Calculated properties

r²SCAN ΔSCF on HSE06 geometries run on HfO2 on SiO2 (both amorphous), Hf atom (bonded to 5 O at 1.99 to 2.15 Å; 4.9 Å from the defect's centre; 0.8 Å into the amorphous HfO2 from the interface) at interstitial O (charge 0; 0.3 Å into the amorphous HfO2 from the interface) in a stack (remark: atoms' shifts narrowly missed their lab check; one small model of the interface; a lower structure may be missing; the frozen core made Hf's shifts 21% too large in test molecules) finished: Hf 4f core-level shift with respect to the mean binding energy in the interior of a-HfO2 without the defect = 0.20 eV